Calculated properties

Formula; Symmetry; Case; Theory; Remark; Result
Ta-Nb-Pt-Pd compound TaNbPt2Pd8; No. 12; uniaxially strained by +4.5% along [100]; CHGNet 0.3.0 (machine-learned potential); without LO-TO splitting; highest phonon wavenumber at q = 0 (without LO–TO splitting) 154 cm^-1
CdGe2ZnO4; No. 6; -; DFT-r2SCAN; doubtful; mh* (harmonic average over directions) 1.275 m₀
In2ZnZrN4; Pm; -; DFT (LDA); doubtful: it includes the strain energy of another functional's geometry; ΔHf -0.78 eV atom⁻¹
Sc-Ir-Co compound Sc2IrCo; No. 225; -; LAK; -; magnetic moment 0.06 μB/atom
lanthanum oxide fluoride; No. 129; at the lattice parameters of PrOF; DFT-r2SCAN; without LO-TO splitting; highest phonon wavenumber at q = 0 (without LO–TO splitting) 519 cm^-1
Co-Ga compound CoGa2; No. 123; (110) biaxial strain, ε = -2%; DFT-HSE06; -; "electronic density of states near the Fermi level (within about 0.2 eV) 0.391 states/eV per atom; average Fermi velocity 7.051 10⁵ m/s"
ScAs3Se6; R3m; -; DD-r2SCANH; -; calculated VBM–CBM gap 0.98 eV
VF2Cl2; No. 13; under an applied pressure of 1.5 GPa; LDA+U; -; maximum atom-resolved spin moment 1.010 μB